According to DFT (PBEsol), the band of the antisymmetric deformation of CH3 bonded to C (mixed with the antisymmetric deformation of CH3 bonded to N; scissor of CH2 bonded to C and N; 10 modes per cell) at the reacting site after the step Hf(NEtMe)4 → Hf(NEtMe)3* + NEtMe* on β-Si3N4(0001) with no adsorbed species (1.5 nm² cell) (remark: not checked against measurements; the product may have lower forms; rough, from few k-points) has an IR intensity per cell summed over both in-plane directions of 140 km/mol.
According to r2SCAN meta-GGA, an O atom (bonded to 2 In, 1 Ga and 1 Zn; 2.48 Å from the defect) at interstitial H (charge -1; as H on metal; nearest metals In at 1.8 Å, Zn at 1.9 Å, In at 2.7 Å, Zn at 2.8 Å and Zn at 3.6 Å) in non-crystalline In–Ga–Zn oxide with [In]:[Ga]:[Zn] = 5:1:3 (remark: not checked against measurements; a learned potential made the glass; usually not the lowest form at this charge; without the cell's charged background, about 0.2 eV higher per unit of positive charge; with the core hole its sign may differ) has an O 1s binding energy shift without final-state effects, relative to the O average in the defect-free film of -0.18 eV and a ΔEB(O 1s, initial state) with respect to the same site in the defect-free cell of -0.14 eV.
At the r2SCAN meta-GGA level, an O atom (bonded to 2 Ga and 2 Zn at 1.87 to 2.27 Å) in amorphous InGaZnO4 of low density (5.24 g/cm³) (defect-free, quenched sample 6) (remark: such values missed their lab check; a learned potential made the glass) shows an electric quadrupole coupling constant C_Q of the O-17 nucleus of 4.58 MHz and an electric field gradient asymmetry parameter of 0.82.
At the PBEsol on HSE06 geometries level, carbon at an interstitial site (C_{i}) in elemental silicon-I (charge +1, spin 1/2, about C2v symmetry, nucleus: Si with 4 Si at 2.29 to 2.36 Å, 3.39 Å from the atom with the most spin, mean of 2 alike) (remark: another electronic state than HSE06's; the isotropic part lacks core polarization) shows a ²⁹Si isotropic hf coupling (Axx + Ayy + Azz)/3 of -22.6 MHz and an axial component b of the ²⁹Si hyperfine tensor (A∥ = a + 2b) of -1.75 MHz.
At the HSE06 hybrid DFT level, the phosphorus-arsenic pair (P_{Ge}–As_{Ge}) in diamond-cubic germanium (in its lowest form at each charge) (remark: the pair may not be bound; a charge isn't stable at this strain) shows an Ev-referenced +2/+1 charge-state transition energy at +2% biaxial strain in the (001) plane, most favourable orientation of -0.005 eV.
At the B2GP-PLYP-D3(BJ)//ωB97X-D3(BJ) level, the gas-phase dissociative ionization e⁻ + Hf(CF3)(OMe)3 → Hf(CF3)(OMe)2 + OCH3⁺ (rearranged) + 2 e⁻ (remark: not checked against measurements) shows a reaction threshold energy from thermochemistry at 0 K of 12.71 eV.
According to BEEF-vdW on rev-vdW-DF2 geometries, an ordered monolayer of the thiol C12H10S (R-SH → RS* + ½ H2, R = biphenyl-4-yl) on adsorbate-free Cu(111) surface (3.64 molecules per nm², 1 per cell) (remark: not checked against measurements) has a bare-substrate work function of 4.99 eV.
According to ωB97X-D3(BJ), the activated complex through which NH3 oxidatively adds to Pt(CH3)2(CO)2 in the gas phase to yield PtH(CH3)2(NH2)(CO)2 (singlet path) has a bond-breaking N···H distance of 1.51 Å, a Mayer bond index of the breaking N···H bond of 0.30, an interatomic distance R(Pt-N) of the incipient bond of 2.16 Å, a Pt–N Mayer bond order (forming bond) of 0.61, an interatomic distance R(Pt-H) of the incipient bond of 1.63 Å and a Pt–H Mayer bond order (forming bond) of 0.55.